Calculated properties

Q: What does ωB97X-D3(BJ) give for the metathesis reaction Ga(CH₃)₃ + SiH₂Cl₂ → GaH(CH₃)₂ + SiHCl₂CH₃ in the gas phase?
A: The Ga-C distance (reacting bond in the first reactant) is 1.97 Å, the Ga-C Mayer bond order (reacting bond in the first reactant) is 1.03, the Hirshfeld charge on the Ga in the first reactant is 0.52 e, the Si-H distance (reacting bond in the second reactant) is 1.47 Å, the Si-H Mayer bond order (reacting bond in the second reactant) is 0.94 and the Hirshfeld charge on the Si in the second reactant is 0.35 e.

Q: What does r2SCAN on r2SCAN+rVV10 geometries give for an O atom (bonded to 3 Mo of the surface) of reacted N2O (split into N2 (on Mo) and O (on Mo)) on O(2×1)/Mo(110) with threefold-hollow adsorption at θ_O = 0.5 (coverage 0.89 × 10¹⁴ cm⁻²) (remark: other products may be lower)?
A: The Bader charge of O (ground state) is -1.04 e, the Bader charge of O (with the core hole, counting its charge) is -0.74 e and the adsorbate's gain of Bader electrons with the core hole (which overstates the charge transfer) is 0.70.

Q: What does DD-PBE0 on HSE06 geometries give for interstitial N (Nᵢ) in wurtzite AlN (P6₃mc) (charge +2, spin 1/2, about C1 symmetry, nucleus: Al with 4 N at 1.82 to 1.93 Å, 1.93 Å from the atom with the most spin)?
A: The quadrupole coupling eQVzz/h of ²⁷Al is 21.2 MHz and the net spin on the atom (in its Voronoi cell) is 0.009 electrons.

Q: What does r2SCAN give for SiC (P63mc) (4H polytype, in compression along [0001], other stresses relaxed) (remark: past the first instability in r2SCAN)?
A: The stiffness of the softest long-wavelength acoustic wave (at 24% compressive strain) is -124.3 GPa.

Q: What does DD-PBE0 on r2SCAN geometries give for an additional sodium atom in the amorphous Si₂N₂O matrix (ε_F = E_g/2, referenced to the VBM) (remark: not checked against measurements; a learned potential made the glass; the guest binds to a flaw of the glass in some cells)?
A: The most stable charge state is 1 e.

Q: What does scalar-relativistic CCSD(T) give for an isolated pair of neutral N and Cr atoms (lowest electronic state found, relative to the separate atoms) (remark: not checked against measurements)?
A: The interaction energy (0.35 Å apart) is 1000.7 eV, the interaction energy (0.4 Å apart) is 721.7 eV, the interaction energy (0.45 Å apart) is 528.9 eV, the interaction energy (0.5 Å apart) is 386.6 eV, the interaction energy (0.6 Å apart) is 206.1 eV and the interaction energy (0.7 Å apart) is 109.0 eV.

Q: What does HSE06 on r2SCAN geometries give for an O atom (bonded to 1 In and 3 Zn; 2.79 Å from the defect) at an O vacancy holding one H (charge -1; as H on metal; the missing O was bonded to 1 Ga and 3 Zn; nearest metals Zn at 1.8 Å, Zn at 1.9 Å, Zn at 2.0 Å, Ga at 3.0 Å and In at 3.3 Å) in amorphous InGaZnO4 (remark: such values missed their lab check; a learned potential made the glass; it may ionize in a larger cell; metals trap two of the electrons, and in HSE06 such forms are almost never as stable as charge +1; the sign means little, as η is near 1)?
A: The quadrupole coupling C_Q of ¹⁷O is 1.70 MHz.

Q: What does RPBE on rescaled r2SCAN geometries give for B trapped at a vacancy in Cu (Fm3̄m) (B coordinated by 12 Cu) (remark: not checked against measurements)?
A: The binding energy of interstitial B to the vacancy (positive if they attract, without zero-point energy) is 0.58 eV and the binding energy of interstitial B to the vacancy (positive if they attract, with zero-point energy from r2SCAN) is 0.67 eV.